Ti$_{5}$Ge (space group Cmmm, No. 65), (010)-oriented surface, 12.7 Å slab by r²SCAN+SOC => work function 4.60 eV
In2AlSb3 (space group Imm2), (010) surface, 20.3 Å film by r²SCAN => calculated direct band gap 0.991 eV
Mg$_{5}$SSe$_{4}$ (space group Imm2, No. 44) by HSE => lattice constant a 4.164 angstrom, unit-cell edge length b 20.84 angstrom, unit-cell edge length c 5.883 angstrom, density 3.054 g/cm^3, mean nearest-neighbour (NN) spacing 2.527 angstrom, average bond length from Se to its 4 closest atoms 2.570 angstrom
Sc$_{3}$PdAl$_{3}$Si$_{2}$ (space group P-62m, No. 189), (10-10)-oriented surface, 22.8 Å slab by r²SCAN => work function 3.30 eV